## parallel-plate capacitor of wurtzite-type Al$_{0.67}$Sc$_{0.33}$N(0001) with both Al(111) plates grounded, 8 cation planes thick, ordered alloy with zigzag chains of the rarer cation, fcc Al strained to fit the film, abrupt single-domain model, polarized from bottom to top, with one N moved from the film's outermost layer into the electrode at the bottom interface, one per 55 Å², neutral cell, planes counted from the interface that the polarization points away from
r2SCAN+rVV10 results
remark: not checked against measurements; an electrode reconstructed
band shift due to the defect at cation plane 1, relative to E$_F$: -0.34 eV
band shift due to the defect at cation plane 2, relative to E$_F$: -0.09 eV
band shift due to the defect at cation plane 3, relative to E$_F$: -0.06 eV
band shift due to the defect at cation plane 4, relative to E$_F$: -0.06 eV
band shift due to the defect at cation plane 5, relative to E$_F$: -0.04 eV
band shift due to the defect at cation plane 6, relative to E$_F$: -0.03 eV

## a shorted capacitor of wurtzite Al0.67Sc0.33N (0001) between Ru-ended RuAl(001) electrodes, 8 cation planes thick, ordered alloy with zigzag chains of the rarer cation, CsCl-type RuAl strained to fit the film, abrupt single-domain model, polarized from bottom to top, with one N moved from the film's outermost layer into the electrode at the top interface, one per 83 Å², neutral cell, planes counted from the interface that the polarization points away from
r2SCAN+rVV10 results
remark: not checked against measurements; the electrode is strained by up to 5.5%
band shift due to the defect at cation plane 1, relative to E$_F$: -0.04 eV
band shift due to the defect at cation plane 2, relative to E$_F$: -0.10 eV
band shift due to the defect at cation plane 3, relative to E$_F$: -0.16 eV
band shift due to the defect at cation plane 4, relative to E$_F$: -0.21 eV
band shift due to the defect at cation plane 5, relative to E$_F$: -0.25 eV
band shift due to the defect at cation plane 6, relative to E$_F$: -0.28 eV

## a shorted capacitor of polar (Pca21) Hf0.5Zr0.5O2 (111) between Pt(111) electrodes, 6 cation planes thick, ordered alloy, fcc Pt strained to fit the film, abrupt single-domain model, polarization counted from cubic fluorite, polarized from bottom to top, with one O vacancy just under cation plane 3 from the bottom (by its place in the cubic fluorite), on a site that is threefold in the bulk, one per 45 Å², neutral cell, planes counted from the interface that the polarization points away from
r2SCAN+rVV10 results
remark: not checked against measurements; an electrode reconstructed; the defect may be spread over several sites
band shift due to the defect at cation plane 1, relative to E$_F$: -0.27 eV
band shift due to the defect at cation plane 2, relative to E$_F$: -0.29 eV
band shift due to the defect at cation plane 3, relative to E$_F$: -0.36 eV
band shift due to the defect at cation plane 4, relative to E$_F$: -0.30 eV
band shift due to the defect at cation plane 5, relative to E$_F$: -0.09 eV
band shift due to the defect at cation plane 6, relative to E$_F$: -0.04 eV